First-principles data

Calculations on CsRb<sub>5</sub>Cl<sub>6</sub> (cesium rubidium chloride) in C2/m with r2SCAN+rVV10 yield an electron occupation of the 5p subshell per cesium atom of 6.0, a DOS-weighted average of E − E<sub>VBM</sub> over occupied Cs 5p states of -5.70 eV, an electron occupation of the 4p subshell per rubidium atom of 6.0, a DOS-weighted average of E − E<sub>VBM</sub> over occupied Rb 4p states of -8.20 eV, an electron occupation of the 3p subshell per chlorine atom of 5.8 and a DOS-weighted average of E − E<sub>VBM</sub> over occupied Cl 3p states of -0.32 eV.
Calculations on intermetallic Ba<sub>3</sub>Pt<sub>4</sub>Zn<sub>2</sub>In<sub>2</sub> in P-3m1 with r²SCAN yield an electron occupation of the 5s subshell per indium atom of 1.4, an occupied In 5s band center relative to the Fermi level of -5.40 eV, an electron occupation of the 5p subshell per indium atom of 1.9 and an occupied In 5p band center relative to the Fermi level of -3.41 eV.